Computed values

InSbTe2Zn2 (Imm2), (010)-oriented surface by r²SCAN+rVV10 => VBM depth below vacuum 4.97 eV
AuGa16Ni7S32 (C2/m), (001)-oriented surface by r²SCAN+rVV10 => VBM depth below vacuum 4.67 eV
KO2Sb (C2/c), (010)-oriented surface by r²SCAN => VBM depth below vacuum 4.02 eV
Rb2Zn3Se4 (Ibam), (001) surface by r²SCAN => VBM depth below vacuum 2.82 eV